Simulation summary

V$_6$MoCr [#65]; r2SCAN; Cr NQCC (absolute value): 1.01 MHz; highest ν$_{NQR}$(Cr): 0.512 MHz
KNaSi$_2$O$_5$ [#14]; r2SCAN; Na NQCC (absolute value): 3.23 MHz; highest ν$_{NQR}$(Na): 1.81 MHz
CaPt$_2$GeSi [#129]; r2SCAN; Ge NQCC (absolute value): 11.4 MHz; highest ν$_{NQR}$(Ge): 1.91 MHz; electric field gradient (EFG) V$_{zz}$ at silicon nuclei: -2.46 ×10²¹ V/m²; asymmetry parameter of the electric field gradient at Si: 0.00
Ba$_2$Pd$_2$Cu$_{15}$ [#166]; r2SCAN; Pd NQCC (absolute value): 77.0 MHz; highest ν$_{NQR}$(Pd): 23.1 MHz
RbNa$_2$BS$_3$ [#59]; r2SCAN+rVV10; Na NQCC (absolute value): 1.88 MHz; highest ν$_{NQR}$(Na): 0.940 MHz; electric field gradient (EFG) V$_{zz}$ at boron nuclei: 2.40 ×10²¹ V/m²; asymmetry parameter of the electric field gradient at B: 0.05; B NQCC (absolute value): 2.36 MHz; highest ν$_{NQR}$(B): 1.18 MHz
K5CuO2Se [P4/mmm]; r2SCAN+rVV10; O NQCC (absolute value): 3.48 MHz; highest ν$_{NQR}$(O): 1.05 MHz; electric field gradient (EFG) V$_{zz}$ at selenium nuclei: -0.015 ×10²¹ V/m²; asymmetry parameter of the electric field gradient at Se: 0.00
C$_2$H$_3$CuN$_4$S [#14]; r2SCAN+rVV10; S NQCC (absolute value): 35.8 MHz; highest ν$_{NQR}$(S): 19.7 MHz
Mg$_2$TiTaN$_4$ [#10]; r2SCAN; Ta NQCC (absolute value): 405 MHz; highest ν$_{NQR}$(Ta): 81.6 MHz
MgIrSb [#62]; r2SCAN; Sb NQCC (absolute value): 169 MHz; highest ν$_{NQR}$(Sb): 47.7 MHz
CsCaPSe4 [P21/m]; r2SCAN+rVV10; Ca NQCC (absolute value): 1.47 MHz; highest ν$_{NQR}$(Ca): 0.285 MHz; electric field gradient (EFG) V$_{zz}$ at phosphorus nuclei: -0.26 ×10²¹ V/m²; asymmetry parameter of the electric field gradient at P: 0.87
Ti3NbZn2 [P4/mmm]; r2SCAN; Zn NQCC (absolute value): 4.16 MHz; highest ν$_{NQR}$(Zn): 1.25 MHz
SrCuIrO$_5$ [#15]; r2SCAN+U; Cu NQCC (absolute value): 87.1 MHz; highest ν$_{NQR}$(Cu): 43.6 MHz
Ta$_3$Zn$_3$N [#227]; r2SCAN; N NQCC (absolute value): 0.068 MHz; highest ν$_{NQR}$(N): 0.051 MHz
BiCoRuO$_6$ [#149]; r2SCAN+U; Co NQCC (absolute value): 1.15 MHz; highest ν$_{NQR}$(Co): 0.246 MHz; electric field gradient (EFG) V$_{zz}$ at ruthenium nuclei: 2.55 ×10²¹ V/m²; asymmetry parameter of the electric field gradient at Ru: 0.00; Ru NQCC (absolute value): 28.4 MHz; highest ν$_{NQR}$(Ru): 8.52 MHz
NaBaSeF [P4/nmm]; r2SCAN+rVV10; Ba NQCC (absolute value): 39.8 MHz; highest ν$_{NQR}$(Ba): 19.9 MHz; electric field gradient (EFG) V$_{zz}$ at selenium nuclei: 1.00 ×10²¹ V/m²; asymmetry parameter of the electric field gradient at Se: 0.00; electric field gradient (EFG) V$_{zz}$ at fluorine nuclei: -0.053 ×10²¹ V/m²; asymmetry parameter of the electric field gradient at F: 0.00
MgNiSi [I4/mmm]; r2SCAN; Ni NQCC (absolute value): 7.11 MHz; highest ν$_{NQR}$(Ni): 3.60 MHz; electric field gradient (EFG) V$_{zz}$ at silicon nuclei: 0.48 ×10²¹ V/m²; asymmetry parameter of the electric field gradient at Si: 0.00
NbVB [#139]; r2SCAN; V NQCC (absolute value): 3.82 MHz; highest ν$_{NQR}$(V): 0.781 MHz; electric field gradient (EFG) V$_{zz}$ at boron nuclei: -0.24 ×10²¹ V/m²; asymmetry parameter of the electric field gradient at B: 0.00; B NQCC (absolute value): 0.235 MHz; highest ν$_{NQR}$(B): 0.117 MHz
TiPd$_8$Al$_2$ [#12]; r2SCAN; Al NQCC (absolute value): 3.88 MHz; highest ν$_{NQR}$(Al): 1.07 MHz
Ti2MnAl3 [P63/mmc]; r2SCAN; Mn NQCC (absolute value): 8.06 MHz; highest ν$_{NQR}$(Mn): 2.27 MHz; electric field gradient (EFG) V$_{zz}$ at aluminum nuclei: -1.37 ×10²¹ V/m²; asymmetry parameter of the electric field gradient at Al: 0.79; Al NQCC (absolute value): 4.86 MHz; highest ν$_{NQR}$(Al): 1.33 MHz
C$_{12}$H$_{10}$MnN$_2$O$_6$ [#15]; r2SCAN+rVV10; Mn NQCC (absolute value): 28.3 MHz; highest ν$_{NQR}$(Mn): 8.11 MHz
Ti8Co2PdSb4 [I-42m]; r2SCAN; Co NQCC (absolute value): 13.9 MHz; highest ν$_{NQR}$(Co): 2.91 MHz; electric field gradient (EFG) V$_{zz}$ at palladium nuclei: -1.08 ×10²¹ V/m²; asymmetry parameter of the electric field gradient at Pd: 0.00; Pd NQCC (absolute value): 17.3 MHz; highest ν$_{NQR}$(Pd): 5.19 MHz
HfIr$_2$Cu [#123]; r2SCAN; Cu NQCC (absolute value): 10.3 MHz; highest ν$_{NQR}$(Cu): 5.14 MHz
C$_{12}$H$_{24}$Cl$_2$CuN$_4$O$_{18}$Sr$_2$ [#2]; r2SCAN+rVV10; Cu NQCC (absolute value): 69.3 MHz; highest ν$_{NQR}$(Cu): 34.9 MHz; electric field gradient (EFG) V$_{zz}$ at chlorine nuclei: 2.28 ×10²¹ V/m²; asymmetry parameter of the electric field gradient at Cl: 0.56; Cl NQCC (absolute value): 4.50 MHz; highest ν$_{NQR}$(Cl): 2.37 MHz
RbCeNiSe$_3$ [#63]; r2SCAN+rVV10; Ni NQCC (absolute value): 61.4 MHz; highest ν$_{NQR}$(Ni): 32.9 MHz
Dy$_2$InGe$_2$ [#127]; r2SCAN; Ge NQCC (absolute value): 54.2 MHz; highest ν$_{NQR}$(Ge): 9.01 MHz
CaMnFeC$_2$ [#119]; r2SCAN; Mn NQCC (absolute value): 46.7 MHz; highest ν$_{NQR}$(Mn): 14.0 MHz; electric field gradient (EFG) V$_{zz}$ at iron nuclei: 1.30 ×10²¹ V/m²; asymmetry parameter of the electric field gradient at Fe: 0.00; electric field gradient (EFG) V$_{zz}$ at carbon nuclei: 1.19 ×10²¹ V/m²; asymmetry parameter of the electric field gradient at C: 0.43
Sc$_2$HfFe [#63]; r2SCAN; Hf NQCC (absolute value): 1365 MHz; highest ν$_{NQR}$(Hf): 279 MHz; electric field gradient (EFG) V$_{zz}$ at iron nuclei: 1.17 ×10²¹ V/m²; asymmetry parameter of the electric field gradient at Fe: 0.10
MgPd$_4$Ag$_3$ [#139]; r2SCAN; Pd NQCC (absolute value): 51.6 MHz; highest ν$_{NQR}$(Pd): 14.6 MHz
ScNi4Ge2 [P42/mnm]; r2SCAN; Ni NQCC (absolute value): 4.04 MHz; highest ν$_{NQR}$(Ni): 2.17 MHz; electric field gradient (EFG) V$_{zz}$ at germanium nuclei: 3.87 ×10²¹ V/m²; asymmetry parameter of the electric field gradient at Ge: 0.90; Ge NQCC (absolute value): 18.4 MHz; highest ν$_{NQR}$(Ge): 2.85 MHz
MnNi$_4$Ga [#12]; r2SCAN; Ga NQCC (absolute value): 1.13 MHz; highest ν$_{NQR}$(Ga): 0.568 MHz
CsClO$_2$ [#63]; r2SCAN; Cl NQCC (absolute value): 96.1 MHz; highest ν$_{NQR}$(Cl): 50.0 MHz; electric field gradient (EFG) V$_{zz}$ at oxygen nuclei: 24.6 ×10²¹ V/m²; asymmetry parameter of the electric field gradient at O: 0.40; O NQCC (absolute value): 15.2 MHz; highest ν$_{NQR}$(O): 4.44 MHz
strontium nitride hydride [#227]; r2SCAN; N NQCC (absolute value): 0.346 MHz; highest ν$_{NQR}$(N): 0.260 MHz; electric field gradient (EFG) V$_{zz}$ at hydrogen nuclei: -0.015 ×10²¹ V/m²; asymmetry parameter of the electric field gradient at H: 0.00; H NQCC (absolute value): 0.0010 MHz; highest ν$_{NQR}$(H): 0.0008 MHz